DFT results

orthorhombic TiSi [Pnma, orthorhombic], free-standing [010] nanowire (d = 1.02 nm), 20 atoms per repeat, as Ti10Si10
functional: DFT-r2SCAN
remark: this method missed its lab check on elements' work functions; magnetic here, unlike the bulk, perhaps spuriously
workfunction ϕ: 3.84 eV

alpha-quartz SiO2 [P3221], Zr on Si's site next to a vacancy of Si, in its lowest form at each charge
functional: DD-r2SCAN
remark: the supercell may bias an open shell's anisotropy; depends on the cell's size; not checked against measurements
strain derivative of the defect formation energy, dE_f/dε, for biaxial tension in the (001) plane, q = -1, E_F at the VBM: -18 meV/%
dE_f/dε for uniaxial stress ∥ [100] (ε > 0 in tension, q = -1, E_F = E_VBM, min. over orientations): -74 meV/%
formation energy change per unit tensile strain under [100] uniaxial stress, highest value over orientations, q = -1, E_F at the valence band maximum: 110 meV/%

AlN(0001) with 75% OH and 25% H2O on the top-layer Al sites, Cl atom (bonded to Mo; one of 2 alike) of intact adsorbed MoO2Cl2, coverage 1.00 per nm²
functional: HSE06 ΔSCF on r2SCAN+rVV10 geometries
remark: its lab check passed, but had no case like this; the slab has an unscreened polarization field; the surface is metastable, as it has a lower form; the slab's own field lowers the top's lines by roughly 0.55 eV against the substrate's; less sure, as electrons probably drifted into a level that the hole pulls down
E_B(Cl 2p3/2) (adsorbate-free surface E_vac = 0, calibrated to one experimental line): 203.92 eV

isolated Ni adatom on F-passivated Si(111) with one F per top-layer Si atom
functional: transition-state theory on r2SCAN+rVV10
remark: this method missed its lab check on barriers; it lies within the top layers, so is no ordinary adatom; the saddle lies beneath the surface; an idealized termination
jump rate per path along the easiest diffusion direction at 25 °C: 4.6e+08 s⁻¹
jump rate per path along the easiest diffusion direction at 100 °C: 2.9e+09 s⁻¹
jump rate per path along the easiest diffusion direction at 250 °C: 2.5e+10 s⁻¹
jump rate per path along the easiest diffusion direction at 400 °C: 8.1e+10 s⁻¹

one excess Rh atom in amorphous Si-rich silicon nitride (SiN) hydrogenated to 13 at.% H, charge +1, Fermi level at mid-gap, mean over cells' lowest sites
functional: r2SCAN+rVV10 on r2SCAN geometries
remark: not checked against measurements; the glass is a bond-switching model; the glass settled further in some cells
solution energy relative to bulk Rh: 1.00 eV
solution energy with a gas-phase Rh atom as reference: -4.79 eV

reaction Al(C2H5)3* → Al(C2H5)2* + C2H5* on Al-terminated γ-TiAl(110) precovered with 7.3 Br per nm², 1.37 nm² cell
functional: rev-vdW-DF2
remark: the layer has a lower arrangement that the search missed; the saddle has no imaginary mode on a rigid slab; the surface itself rearranges; may include a further rebuilding of the surface; the saddle is mainly another motion than the bond's breaking
Al–C distance in the transition state, breaking bond: 3.57 angstrom
Q_ads^TS (Bader, net): 0.11 e
ZPVE correction to the forward barrier height: 0.00 eV

cubic SrTiO3, Se replacing O
functional: DD-RSH-CAM
remark: a further charge may be stable
highest stable defect charge state: 4 e
lowest thermodynamically stable charge state: 0.00 e

bare NiO(100), reaction NiCl2(CO)2* + 2 H* (on O) → Ni vacancy holding 2 H + NiCl2(CO)2(g) at a top Ni atom (originally bonded to 5 O), 1.38 nm² cell
functional: rev-vdW-DF2//r2SCAN+rVV10
remark: not checked against measurements; a state may be metastable; another spin state is close in energy; electrons also move or pair
desorption energy of the volatile etch product: 2.71 eV

N on O's site near the interface of amorphous Al2O3 on amorphous InGaZn4O7, 2.2 Å into the amorphous InGaZn4O7 from interface 1
functional: DFT-r2SCAN
remark: one site in one model; a metastable level in HSE06; the glass itself may hold the carrier; includes a wider rearrangement of the stack; the same calculation in HSE06 missed its lab check
+4/+3 CTL referenced to the VBM of amorphous InGaZn4O7: 0.51 eV
+3/+2 CTL referenced to the VBM of amorphous InGaZn4O7: 0.36 eV
+2/+1 CTL referenced to the VBM of amorphous InGaZn4O7: 0.63 eV

O adatom on the Ir(211) surface with an initial F areal density of 12.8 nm⁻², 1.09 nm² cell
functional: rev-vdW-DF2
remark: the layer rearranges into a higher form than its reference, and a lower one may exist
q_Bader(ads): -0.65 e
Δφ on adsorption: 0.09 eV
highest harmonic vibrational frequency of the adsorbate: 574 cm-1

Ge(100)-(2×1), with one H on each dimer atom, surface Ge atom (bonded to 3 Ge, and to F of the adsorbate; 0.1 Å below the adsorbate-free surface's top heavy atom) beside reacted F2 (split into HF (with H from the slab, with no bond to the surface) and F (on Ge)), coverage 0.78 per nm²
functional: r2SCAN+rVV10
remark: other products may be lower
d_min(Ge–Ge): 2.44 angstrom
longest Ge-Ge bond distance: 2.50 angstrom
bond length between surface Ge and adsorbate F: 1.81 angstrom

3C-SiC [F-43m], Au on C's site, charge +1, no free-carrier scattering
functional: r2SCAN + T-matrix and Boltzmann transport
remark: this method missed its lab check on dopants that give free carriers; the defect's scattering is probably a little low; rough, as its electronic state depends on the k-points
300 K lattice thermal conductivity at a defect density of 1E17 cm-3: 501 W m-1 K-1
phonon heat conductivity for 1 × 10¹⁸ defects per cubic centimetre at room temperature: 476 W m-1 K-1
phonon thermal conductivity at room temperature and a defect density of 1 × 10¹⁹ cm⁻³: 358 W m-1 K-1
κ_ph (T = 300 K, N_def = 1 × 10²⁰ cm⁻³): 143 W m-1 K-1